gaseous Al(OMe), name: methoxoaluminium by binary-encounter-Bethe (BEB) theory on Hartree-Fock orbitals with an ωB97M-V threshold (remark: not checked against measurements) -> peak total electron-impact ionization cross section 7.55 Å², electron energy at the peak of the ionization cross section 67 eV
clean RuAl(110), N atom (bonded to 2 N, and to Ru of the surface) of intact adsorbed benzotriazole, coverage 1.00 per nm² by RPBE ΔSCF on r2SCAN+rVV10 geometries (remark: not checked against measurements) -> core-level N 1s binding-energy shift (relative to N bonded to 2 N in gaseous benzotriazole, after adding the adsorbate-free surface's work function) -1.84 eV
WC (space group P-6m2), neutral C vacancy, removed C referred to the pure element by r2SCAN+rVV10 on rescaled r2SCAN geometries (remark: not checked against measurements) -> formation energy 2.63 eV
uncovered Ru(0001) compared with hydroxyl-covered monoclinic ZrO2(-111), bridging OH density 4.5 nm⁻², initial uptake of tricarbonyl(trimethylenemethane)ruthenium after the inhibitor acetylacetone (enol) (100 Pa; a full layer wherever it stays), precursor at 10 Pa by transition-state theory on optB88-vdW//r2SCAN+rVV10 (no better than guessing on published processes) (remark: r2SCAN+rVV10 missed its lab check on sticking probabilities; first steps on ideal surfaces, not a film's selectivity; this approach missed its lab check on selectivity; uptake on Ru(0001) is rough; uptake on ZrO2 may be too low) -> log10 of the uptake rate on Ru(0001) over that on ZrO2 (150 °C) 29.7, log10 of the uptake rate on Ru(0001) over that on ZrO2 (250 °C) 23.9, log10 of the uptake rate on Ru(0001) over that on ZrO2 (350 °C) 20.1
Si0.5Ge0.5(100)-(2×1), with one H on each dimer atom, reaction Si-H* + SiH2Cl2 → Si-Cl* + SiH3Cl, 1.22 nm² cell, gas at 10 Pa by transition-state theory on ωB97M-V//r2SCAN+rVV10 (remark: r2SCAN+rVV10 missed its lab check on sticking probabilities; one random arrangement of the alloy; with estimated vibrations) -> log10 of the net rate per site in s⁻¹, ignoring competing reactions (150 °C) -14.6, log10 of the net rate per site in s⁻¹, ignoring competing reactions (250 °C) -11.7, log10 of the net rate per site in s⁻¹, ignoring competing reactions (350 °C) -9.7, log10 of the net rate per site in s⁻¹, ignoring competing reactions (450 °C) -8.3
Cl substituting for Al at the coincidence interface of Al-terminated θ-CuAl2(001) with O-terminated α-quartz SiO2(0001), substituting on the most open Al site, one solute atom per 1.08 nm², matched at 3:5 surface cells, rotated by 15°, SiO2 strained by 3.5% and -0.4% by r2SCAN meta-GGA (remark: not checked against measurements; an idealized interface, with no sites tried inside the SiO2; the partner has distorted; the solute relaxes over 1 Å off that site) -> segregation energy from a substitutional site in bulk CuAl2 (negative if bound) -1.03 eV
reaction Si2H4(g) + e⁻ → Si2H3(g) + H⁻(g), parent molecule: disilene by PBE0-D3(BJ)//ωB97X-D3(BJ) (remark: not checked against measurements) -> thermochemical threshold energy at 0 K 2.65 eV
hydroxylated alpha-Al2O3 (0001) carrying 15.3 × 10¹⁴ bridging OH/cm², band of the O-H stretch of OH bonded to two Al (the higher in wavenumber of 2 such; 3 modes per cell) at the reacting site after the step O-H* + O-HfCl3* → (O)2HfCl2* + HCl (earlier: HfCl4 binds at O-H and loses Cl as HCl), 1.4 nm² cell by rev-vdW-DF2 (remark: the product may have lower forms) -> mean length of the stretching bonds 0.970 Å
interstitial molecular N2 in amorphous In-Ga-Zn-O with In:Ga:Zn of 3:1:2, at a site beside a void where it rests at charge 0 as an N2 molecule, with N bonded to no metal, and N bonded to In at 2.47 Å, Fermi level at the conduction band minimum, against N2 gas by HSE06 hybrid DFT (remark: a learned potential made the glass; not checked against measurements; without dispersion; one site in one model) -> formation energy (charge 0) 2.40 eV
the gas-phase ligand exchange Mo(N(CH3)2)4 + Al(CH3)2Cl → Mo(N(CH3)2)3Cl + Al(N(CH3)2)(CH3)2 by collision-limit rate theory on ωB97M-V//ωB97X-D3(BJ) (remark: not checked against measurements; no saddle was found, and the real rate may be far lower) -> log10 of an upper bound on the rate constant in cm³ molecule⁻¹ s⁻¹ (100 °C, high-pressure limit) -10.3, log10 of an upper bound on the rate constant in cm³ molecule⁻¹ s⁻¹ (200 °C, high-pressure limit) -10.1, log10 of an upper bound on the rate constant in cm³ molecule⁻¹ s⁻¹ (300 °C, high-pressure limit) -9.9, log10 of an upper bound on the rate constant in cm³ molecule⁻¹ s⁻¹ (400 °C, high-pressure limit) -9.8
Ga at the Σ9 (221)[1-10] symmetric tilt grain boundary in fcc Al, substituting for Al 3.9 Å from the boundary plane, one solute atom per 0.96 nm² by r2SCAN meta-GGA (remark: this method missed its lab check) -> segregation energy from a substitutional site in bulk Al (negative if bound) -0.02 eV
clean, flat fcc Cu(332) surface, primitive surface cell by r2SCAN meta-GGA (remark: not checked against measurements) -> fraction of electrons reflected into another band 0.00
isolated system of one neutral hydrogen atom and one neutral molybdenum atom, lowest electronic state found, classical scattering by the repulsive part of the potential, H striking Mo at rest, by laboratory energy by scalar-relativistic r2SCAN (remark: not checked against measurements) -> nuclear stopping cross section (at 101 eV) 2.27 eV Å², nuclear stopping cross section (at 303 eV) 3.20 eV Å², nuclear stopping cross section (at 1011 eV) 3.59 eV Å², nuclear stopping cross section (at 3032 eV) 3.39 eV Å²
the reaction CCHCHC(C)CHC* → CCHCHCC* + CHC* on Rh(211) by r2SCAN+rVV10//rev-vdW-DF2 (remark: not checked against measurements; the slab's lower magnetic state isn't used) -> reaction energy (each species adsorbed separately) -0.55 eV
diamond cubic Si (space group Fd-3m), Au on Si's site next to B on Si's site, charge 0, spin 1, about C1 symmetry, nucleus: Si with 4 Si at 2.35 to 2.39 Å, 3.6 Å from the atom with the most spin, mean of 2 alike by DD-PBE0 on HSE06 geometries (remark: the ground state is unsure; the isotropic part lacks core polarization) -> isotropic ²⁹Si hyperfine coupling a -19.4 MHz, axial ²⁹Si hyperfine coupling b (A∥ = a + 2b) -3.20 MHz
cubic Y2O3, complex of a Si dopant on an Y site and an O vacancy, in its lowest form at each charge by HSE06 hybrid DFT (remark: not checked against measurements) -> lowest principal value of the elastic dipole (positive if it expands the crystal) (charge +1, Fermi level at the valence band top) -11.3 eV, middle principal value of the elastic dipole (positive if it expands the crystal) (charge +1, Fermi level at the valence band top) -7.4 eV, highest principal value of the elastic dipole (positive if it expands the crystal) (charge +1, Fermi level at the valence band top) -6.0 eV